Simulation summary

PBEsol predicts that the rhombohedral Ta2C(10-11) surface in R-3m, No. 166 (thickness t = 13.2 Å) (remark: doubtful: the cells may differ in a second way, such as a distortion that only some of them made, so their differences needn't come from the stated change) has an E_surf of 2.72 J/m².
PBEsol+D3(BJ) gives a two-dimensional crystal of BiSb3Se3Te3 (remark: doubtful) an ionization potential of 5.64 eV.
HSE06@PBE predicts that the wurtzite GeC(10-10) surface (14.1 Å slab, dangling bonds saturated with H) has a calculated band gap Eg of 3.40 eV.
SevenNet-l3i5 (machine-learned potential) gives the O_i× defect in 4H-Cu (36-atom simulation cell, with respect to the elemental phases) an E_form of 0.22 eV.
PBEsol gives the monoclinic HgSb4(001) surface in P21/c, No. 14 (thickness t = 14.3 Å) an electron work function of 4.42 eV.
PBEsol predicts that the orthorhombic MoB4(110) surface in Immm, No. 71 (thickness t = 12.6 Å) has a nearest-neighbor distance averaged over all atoms of 1.835 Å, a film thickness (nucleus to nucleus) of 10.70 Å and a separation of the closest pair of atoms of 1.675 Å.
SevenNet-0+D3(BJ) (machine-learned potential) predicts that cubic SrPbTi2O6 in Fm-3m, No. 225 has a Debye temperature from elastic constants of 547.0 K.
r2SCAN predicts that the N_O defect in zinc-blende CuO (N doping level: 25%) has a density of states within about 0.4 eV of the Fermi energy of 0.752 states/eV per atom.
PBE predicts that tetragonal Sr2CoNiO5 in P4/mmm, No. 123 has a total magnetic moment per atom of 0.45 μB/atom.
PBE gives the rock-salt YN(001) surface (thickness t = 12.3 Å) an E_vac − E_CBM of 2.97 eV.
PBEsol predicts that monoclinic Ag6AsPS8 in Pm, No. 6 has a conduction-band effective mass of 0.16 m_e.
PBE+D3(BJ) gives the In_Sb× defect in InSb (supercell of 32 atoms) a calculated highest occupied to lowest unoccupied eigenvalue gap of 0.000 eV.
vdW-DF predicts that the monoclinic ZnWO4(001) surface (thickness t = 10.0 Å) has an E_surf of 0.93 J/m².
PBEsol predicts that the Al_i× defect in rhombohedral InGa2AlP4 in R3m, No. 160 (supercell of 32 atoms) has a largest atomic shift in the host crystal of 2.505 Å.
PBEsol gives Ru3RhCo2Al6 in P2/m a unit-cell parameter a of 6.553 Å, a b-axis length of 2.930 Å, a unit-cell parameter c of 8.290 Å, a crystallographic density Dx of 7.542 g/cm³, a nearest-neighbor distance averaged over all atoms of 2.512 Å and a conventional unit cell angle β of 108.4 deg.
r2SCAN predicts that a sheet of PdTa2S3Se3 in Cm (2 layers) (remark: doubtful) has an electron work function of 5.36 eV.
PBEsol+D3(BJ) gives monoclinic SbAsO4 in P21/m, No. 11 a calculated band gap Eg of 3.27 eV.
MS2 gives a film with its surfaces parallel to the (110) planes of Ta (thickness of about 9 Å, with substitution of the outermost Ta by Ti) a density of states within about 0.2 eV of the Fermi energy of 1.339 states/eV per atom, a spin polarization around the Fermi energy of 12.26 % and a maximum atom-resolved spin moment of 0.838 μ_B.
r2SCAN predicts that the B2 ZrRu(110) surface (thickness t = 4.6 Å) has an E_surf of 2.10 J/m².
PBE+D3(BJ) gives a two-dimensional crystal of 4H-SnSe2 in P63mc, No. 186 (5-layer stack) (remark: doubtful) an ionization potential of 5.76 eV.
PBE+D3 gives Ga2O3 in R-3 a calculated band gap Eg of 2.36 eV. In experiments on Ga2O3 (β, C2/m), the band gap is 4.8 eV (298 K).
LDA predicts that the tetragonal Al5P4As(100) surface in I-4, No. 82 (thickness t = 17.6 Å) (remark: doubtful: it includes the strain energy of another functional's geometry) has an E_surf of 1.69 J/m².
MS2 predicts that the trigonal Al2GaNP2(11-20) surface in P3m1, No. 156 (thickness t = 3.6 Å) (remark: doubtful: it includes the strain energy of another functional's geometry) has an E_surf of 0.51 J/m².
PET-OMat-S (machine-learned potential) predicts that the In_Pb defect in rhombohedral PbZnS2 in R-3m, No. 166 ((0001) biaxial strain ε∥ = -4.5% (ordered-cell indexing), 1 of 8 sublattice sites) (remark: doubtful: it includes the strain energy of another functional's geometry) has a substitution energy of -0.60 eV.